r2SCAN gives Ag6RuF12 (space group R-3) a ΔE_f of -1.47 eV/atom.
r2SCAN predicts that Mg2ZnO3 (space group P-3m1, no. 164) has a ΔE_f of -2.49 eV/atom.
r2SCAN+rVV10 predicts that Bi6GeSe10 (space group R-3m) has a ΔE_f of -0.40 eV/atom.
r2SCAN+U gives FeZrF6 (space group Immm) a ΔE_f of -3.47 eV/atom.
r2SCAN gives Zr2CN (space group R-3m, no. 166) a ΔE_f of -1.53 eV/atom.
r2SCAN gives Cr3Pt (space group Pm-3n, no. 223) a ΔE_f of -0.15 eV/atom.
r2SCAN gives Sr4ZnRe2O12 (space group R-3m, no. 166) a ΔE_f of -2.49 eV/atom.
Experimentally, ZnSO4 (Pnma) has a formation enthalpy of -980 kJ/mol (orthorhombic). r2SCAN predicts that zinkosite (zinc sulfate) has a ΔE_f of -1.57 eV/atom.
r2SCAN+U gives ErVO3 (space group Pnma, no. 62) a ΔE_f of -3.33 eV/atom.
r2SCAN gives sibirskite (CaBO2(OH)) a ΔE_f of -2.58 eV/atom.
r2SCAN gives MgCdZn2O4 (space group I-42m, no. 121) a ΔE_f of -1.80 eV/atom.
r2SCAN+U predicts that TlCrF4 (space group C2/c, no. 15) has a ΔE_f of -2.73 eV/atom.
r2SCAN gives Ca2Ga2GeO7 (space group P2_1, no. 4) a ΔE_f of -2.49 eV/atom.
r2SCAN predicts that Ba2AgF6 (space group Cmce, no. 64) has a ΔE_f of -3.22 eV/atom.
r2SCAN gives CaTiGe2O7 (space group C2, no. 5) a ΔE_f of -2.55 eV/atom.
r2SCAN+U predicts that La4NiO8 (space group Cmmm, no. 65) has a ΔE_f of -3.07 eV/atom.
r2SCAN gives Ba3MgGeN4 (space group Pnna) a ΔE_f of -0.78 eV/atom.
r2SCAN gives TmAcW2N6 (space group C2/c) a ΔE_f of -1.27 eV/atom.
r2SCAN+rVV10 gives Ba2ZnZrS5 (space group Cmc2_1, no. 36) a ΔE_f of -1.95 eV/atom.
r2SCAN gives Ag6Au12Sb (space group R-3, no. 148) a ΔE_f of 0.04 eV/atom.
r2SCAN gives KLiS (space group P4/nmm, no. 129) a ΔE_f of -1.43 eV/atom.
r2SCAN+U predicts that mullite-type LaMn2O5 has a ΔE_f of -2.63 eV/atom.
As measured, Li3As (P63/mmc) has a formation enthalpy of -340 kJ/mol. r2SCAN gives lithium arsenide (space group P6_3/mmc, no. 194) a ΔE_f of -0.82 eV/atom.
r2SCAN predicts that SrZr(BO3)2 (space group R-3, no. 148) has a ΔE_f of -3.17 eV/atom.
r2SCAN gives stephanite (Ag5SbS4) a ΔE_f of -0.18 eV/atom.
r2SCAN gives ScInO3 (space group R-3, no. 148) a ΔE_f of -2.82 eV/atom.
r2SCAN predicts that SrNbF6 (space group R-3m, no. 166) has a ΔE_f of -3.62 eV/atom.
r2SCAN+rVV10 predicts that Sr3BiAs (space group Pmmn, no. 59) has a ΔE_f of -1.24 eV/atom.
r2SCAN predicts that CaHfS3 (space group Pnma) has a ΔE_f of -2.04 eV/atom.
r2SCAN predicts that Ag2CuSbS4 (space group I-42m, no. 121) has a ΔE_f of -0.20 eV/atom.
r2SCAN predicts that CdGeO3 ilmenite (space group R-3) has a ΔE_f of -1.63 eV/atom.
r2SCAN predicts that Ag3HfF7 (space group Cm, no. 8) has a ΔE_f of -2.50 eV/atom.